| Formula | System | Method | Remark | Surface excess stress parallel to the cell edge of length 5.09 Å (positive values indicate tension) [N/m] | Surface stress f_⊥ (perpendicular to the 5.09 Å cell edge, positive for tension) [N/m] | Absolute off-diagonal component of the surface stress tensor, with one axis along the 5.09 Å cell edge [N/m] |
|---|---|---|---|---|---|---|
| free-standing (010) slab of monoclinic (P21/c) HfO2 with 6 cation layers | peroxo groups on both surfaces from 1 additional O per 26 Å² on each | r2SCAN+rVV10 | not checked against measurements | 0.62 | 5.42 | 0.16 |